{"formula": "4H-SiC", "sg": "P63mc", "case": "complex of a H interstitial defect and a C interstitial (H_i–C_i), 4H polytype, charge -1, on the C site with 4 Si at 1.88 to 1.90 Å, atom: C with 1 C at 1.47 Å and 3 Si at 1.76 to 1.94 Å, bonded to the defect's own C", "xc": "HSE06 ΔSCF on r2SCAN geometries", "remark": "such values missed their lab check", "C 1s core-level shift relative to the same site in the perfect crystal [eV]": -1.54, "C 1s XPS chemical shift vs. the mean of all carbon sites in the defect-free crystal [eV]": -1.57}
{"formula": "gas-phase reaction Zn(dmap)2 + H2O → Zn(OH)(dmap) + Hdmap", "case": "dmap: 1-dimethylamino-2-propoxo", "xc": "PBE0-D3(BJ)", "absolute wavenumber of the transition state's imaginary normal mode [cm⁻¹]": 562, "TS O-H bond distance (cleaving bond) [Å]": 1.151, "TS Zn-O bond distance (cleaving bond) [Å]": 2.160, "d(O-H) of the forming bond in the transition state [Å]": 1.279, "d(Zn-O) of the forming bond in the transition state [Å]": 2.065}
{"formula": "a 6-atom Ta cluster on monolayer h-BN", "case": "unreacted with the surface", "xc": "r2SCAN+rVV10", "remark": "this method missed its lab check", "energy of the heaped or upright form less the flat-lying form [eV]": -2.05}
{"formula": "gas-phase dissociative ionization e⁻ + AlMe(Me-amd) → Al(Me-amd) + CH3⁺ + 2 e⁻", "case": "Me-amd: N,N'-dimethylacetamidinato", "xc": "PBE0-D3(BJ)//ωB97X-D3(BJ)", "remark": "not checked against measurements", "thermodynamic threshold energy at 0 K [eV]": 12.12}
{"formula": "gas-phase dissociation SnMe3(SiMe3) → SnMe3 + SiMe3", "xc": "PBE0-D3(BJ)//ωB97X-D3(BJ)", "remark": "not checked against measurements", "BDE at 0 K [eV]": 2.86}
{"formula": "amorphous Al2O3 with 7.2 F atoms/nm²", "case": "surface Al atom (bonded to 3 O and F, and to F of the adsorbate; 3.0 Å below the adsorbate-free surface's top heavy atom) beside reacted HF (split into F (on Al) and H (on O)), 0.90 nm⁻² coverage", "xc": "PBEsol ΔSCF on r2SCAN+rVV10 geometries", "remark": "its lab check passed, but had no case like this; one small patch, and a learned potential made the glass; the surface is metastable, as it has a lower form; its calibration, in a metal, may not carry over; other products may be lower", "Al 2p3/2 BE (vs. E_vac of the adsorbate-free surface, one-point calibration to experiment) [eV]": 81.28}
{"formula": "aqueous conversion of [Pb(NH2OH)2(H2O)3]²⁺ (roughly square pyramidal, singlet, ligand bound by 1 O on N and 1 amine N, protonated at O on N and amine N) to [Pb(NH2OH)2(H2O)2]²⁺ (seesaw, singlet, ligand bound by 1 O on N and 1 amine N, protonated at O on N and amine N)", "case": "balanced by liquid water; ligand, in any protonation state: hydroxylamine", "xc": "ωB97M-V/SMD//B3LYP-D4 with no outer waters", "remark": "not checked against measurements", "standard Gibbs energy change (ΔG°, 25 °C) [kJ/mol]": -1.2}
{"formula": "wurtzite AlN", "sg": "P63mc", "case": "vacancy of Al, charge -2, spin 1/2, about Cs symmetry, nucleus: Al with 4 N at 1.80 to 1.93 Å, 4.98 Å from the atom with the most spin, mean of 2 alike", "xc": "PBEsol on HSE06 geometries", "remark": "the isotropic part lacks core polarization", "²⁷Al Fermi contact coupling A_iso [MHz]": -2.22, "b(²⁷Al) = (A∥ − A_iso)/2 [MHz]": 0.69}
{"formula": "Si0.5Ge0.5(100)-2×1 surface with one chlorine atom bonded to each end of every dimer", "case": "B2H6 adsorbed, A = 1.22 nm² per cell", "xc": "r2SCAN+rVV10", "remark": "one random arrangement of the alloy", "closest B···Cl contact, B of the molecule to Cl of the surface [Å]": 3.41}
{"formula": "the fcc Ir(111) / Si-terminated fluorite CoSi2(111) junction", "case": "listed from the bottom up, matched at 13:7 surface cells, strained by up to 0.7%, each crystal's close-packed rows turned from the last one's by 5°", "xc": "PBEsol + Landauer transport", "remark": "the same calculation in r2SCAN missed its lab check on sharp joins of pure metals; an idealized interface", "area-specific resistance [fΩ m²]": 1.38, "⟨R⟩ for electrons impinging from the bottom Ir lead [%]": 76.4, "mean electron reflection probability, upper CoSi2 side [%]": 46.5, "specific Landauer conductance (per unit area) [×10¹⁵ S/m²]": 0.4450}
{"formula": "HF2⁻-induced splitting of the Si–N bond of the water-solvated silicon nitride cluster Si(OH)3-N(SiH3)2", "case": "associative alternative to the lowest reaction path identified, at 1 M etchant with 3 more explicit waters", "xc": "ωB97M-V/C-PCM//B3LYP-D4", "remark": "this method missed its lab check; ωB97M-V's Si-N barriers are far below those from measured etch rates", "Gibbs free energy of activation ΔG‡ at 25 °C for the greatest climb from the reactants or any previously reached minimum [kJ/mol]": 72.1}
{"formula": "gas-phase reaction YCp2(NHtBu) → YCp2 + NHtBu", "xc": "a collision-limit estimate on ωB97M-V//PBE0-D3(BJ)", "remark": "not checked against measurements", "upper-limit estimate of log10(k∞ / s⁻¹) at T = 200 °C": -23.1, "upper-limit estimate of log10(k∞ / s⁻¹) at T = 300 °C": -15.5, "upper-limit estimate of log10(k∞ / s⁻¹) at T = 400 °C": -10.2}
{"formula": "amorphous InGaZnO4 (a-InGaZnO4)", "case": "Ga atom (bonded to 5 O; 2.88 Å from the defect) at interstitial H (charge -1; as H on metal; nearest metals Ga at 1.8 Å, In at 2.0 Å, Ga at 2.9 Å, In at 2.9 Å and In at 3.0 Å)", "xc": "DFT-r2SCAN", "remark": "not checked against measurements; a learned potential made the glass; usually not the lowest form at this charge; without the cell's charged background, about 0.2 eV higher per unit of positive charge; with the core hole its sign may differ", "initial-state gallium 1s core-electron binding energy minus its mean value in the film without defects [eV]": -0.10, "ΔEB(Ga 1s, initial state) with respect to the same site in the defect-free cell [eV]": -0.30}
{"formula": "gas-phase dissociation HfMeF3⁺ → HfMeF2 + F⁺", "xc": "ωB97M-V//ωB97X-D3(BJ)", "remark": "not checked against measurements", "dissociation energy at 0 K [eV]": 14.52}
{"formula": "the gas-phase dissociative electron attachment e⁻ + IMe → C5H7N2 (SMILES [CH2]n1[c-][n+](C)cc1) + H⁻", "case": "parent molecule: 1,3-dimethylimidazol-2-ylidene", "xc": "CCSD(T)//ωB97X-D3(BJ)", "remark": "not checked against measurements", "thermodynamic threshold energy at 0 K [eV]": 3.34}
{"formula": "zinc blende AlN with Be on 12.5% of the cation sites and compensating vacancies on 4.17% of the N sites", "case": "stress-free, one quasi-random Al42Be6N46 cell", "xc": "HSE06 on r2SCAN+rVV10 geometries", "remark": "not checked against measurements", "energy difference from the wurtzite phase, E − E_wurtzite [meV per formula unit]": 90.7}
{"formula": "methylated a-SiO2 representing SiOCH, with surface densities of 2.8 nm⁻² for Si-CH3 and 1.4 nm⁻² for OH", "case": "reaction O-H* + Si2H6 → O-SiH2(SiH3)* + H2, A = 1.45 nm² per cell", "xc": "rev-vdW-DF2//r2SCAN+rVV10", "remark": "not checked against measurements; one patch of a glass that a learned potential made; the slab may have a lower form", "ΔE_rxn (separated reactants → adsorbed products) [eV]": -1.05, "ΔEr for non-interacting reactants going to non-interacting products [eV]": -1.00, "energy required to desorb the gaseous product [eV]": 0.05}
{"formula": "pristine Ir(111)", "case": "surface Ir atom (bonded to 9 Ir, and to S of the adsorbate; 0.1 Å above the adsorbate-free surface's top heavy atom) beside reacted H2S (split into S (on Ir) and 2 × H (on Ir)), 0.98 nm⁻² coverage", "xc": "r2SCAN+rVV10", "remark": "other products may be lower", "Ir-Ir bond length (min) [Å]": 2.67, "longest Ir–Ir bond length [Å]": 2.78, "length of the Ir-S bond to the adsorbed species [Å]": 2.27}
{"formula": "tetragonal W2N", "sg": "I41/amd", "case": "randomly distributed W vacancies, concentration 18% on the tungsten sublattice, 12.0 per 100 sites overall", "xc": "DFT-PBEsol", "density [g/cm³]": 15.3, "ΔV/V0 vs. the defect-free crystal with equal site count (uncertainty ≥ 0.5 percentage points) [%]": -3.8}
{"formula": "slab model of the orthorhombic Pca21 Hf0.5Zr0.5O2 (100) surface (free-standing, 6 cation layers)", "case": "polar c axis, alternating Hf and Zr planes, 1×2 supercell, clean surfaces", "xc": "r2SCAN+rVV10", "remark": "not checked against measurements", "mean cation q_Bader (cation layer 1 from the +P face) [e]": 2.59, "mean cation q_Bader (cation layer 2 from the +P face) [e]": 2.66, "mean cation q_Bader (cation layer 3 from the +P face) [e]": 2.67, "mean cation q_Bader (cation layer 4 from the +P face) [e]": 2.67, "mean cation q_Bader (cation layer 5 from the +P face) [e]": 2.66, "mean cation q_Bader (cation layer 6 from the +P face) [e]": 2.59}
{"formula": "pristine W(110)", "case": "O atom (in CO; bonded to C) of reacted Mo(CO)6 (split into C5MoO5 (on W) and CO (on W)), 0.88 nm⁻² coverage", "xc": "PBEsol ΔSCF on r2SCAN+rVV10 geometries", "remark": "its lab check passed, but had no case like this; other products may be lower", "O 1s BE (vs. EF, one-point calibration to experiment) [eV]": 531.06}
{"formula": "the reactant complex of the gas-phase abstraction Ir(MeCp)(chd) + NH2 → Ir(cyclo[CH2CHCHCHCHCH])(MeCp) + NH3", "case": "doublet; chd: 1,3-cyclohexadiene", "xc": "PW6B95-D3(BJ)//ωB97X-D3(BJ)", "remark": "not checked against measurements", "H_rel (298 K, separated reactants as zero) [kJ/mol]": -82.2}
{"formula": "the gas-phase dissociative ionization e⁻ + TaOI2 → TaOI + I⁺ + 2 e⁻", "xc": "PBE0-D3(BJ)//ωB97X-D3(BJ)", "remark": "not checked against measurements; includes a large, rough spin-orbit shift; a ground state's spin is unsure", "thermodynamic threshold energy at 0 K [eV]": 14.13}
{"formula": "bare Mo(110) surface", "case": "acetylacetone (enol) adsorbed, A = 1.12 nm² per cell", "xc": "rev-vdW-DF2//r2SCAN+rVV10", "remark": "this method missed its lab check on desorption", "ΔE_ads for the molecularly adsorbed state (negative = stable) [eV]": -2.55}